Computed values

When a C atom (in a molecule with no bond to the surface; bonded to 3 H and C; C-C 1.52 Å) of intact adsorbed Zr(NEtMe)4 on α-cristobalite SiO$_2$(101) surface with 4.9 single silanol groups per nm² (0.61 nm⁻² coverage) is calculated with PBEsol ΔSCF on r2SCAN+rVV10 geometries (remark: not checked against measurements; at best metastable, as a reacted form is lower), the C 1s core-level shift (CLS) relative to C bonded to 3 H and C in gas-phase Zr(NEtMe)4 is 0.34 eV.
We ran HSE06 ΔSCF on r2SCAN+rVV10 geometries on a C atom (bonded to O and Mo; one of 5 alike) of intact adsorbed Mo(CO)6 on bare monoclinic HfO2(001) (coverage 0.95 per nm²) (remark: not checked against measurements; the surface is metastable, as it has a lower form; a bond of the surface opens) and found that its C 1s XPS chemical shift vs. C bonded to O and Mo in gaseous molybdenum hexacarbonyl is -1.36 eV.